HSE06@PBE run on Ga5AlSb6 (R3) finished: computed Eg = 0.69 eV
GFN1-xTB (tight binding) run on Al4P3As (P-4m2) finished: volume = 21.5 Å3/atom
DFT (PBEsol) run on FePdB2 (Pmc21), on the lattice of FeCoB2 finished: average nearest-neighbour interatomic distance = 1.890 angstrom, average distance from the Pd site to its 7 nearest neighbors = 2.130 angstrom
HSE06@PBE run on Pb2ZrSnO6 (P4/mmm) finished: computed Eg = 3.57 eV